Computed values

ZrCo6SiGe5 in P6mm, at 2.5 GPa | DFT (PBE) | mean atomic volume 13 A^3/atom